crystal	system	theory	remark	energy change from the stoichiometric interface (relative to O2 at 0 K, uncorrected) [eV per O added]
a shorted capacitor of polar (Pca21) ZrO2 (001) between W(110) electrodes	8 cation planes thick, bcc W strained to fit the film, abrupt single-domain model, polarization counted from cubic fluorite, with 1 O added for each outermost cation at its top interface, polarized away from the top interface	RPBE on r2SCAN+rVV10 geometries	not checked against measurements; includes any change in the interface's reconstruction	-3.27
a shorted capacitor of polar (Pca21) HfO2 (001) between W(110) electrodes	8 cation planes thick, bcc W strained to fit the film, abrupt single-domain model, polarization counted from cubic fluorite, with 1 O added for each outermost cation at its top interface, polarized away from the top interface	r2SCAN+rVV10	not checked against measurements; includes any change in the interface's reconstruction	-4.17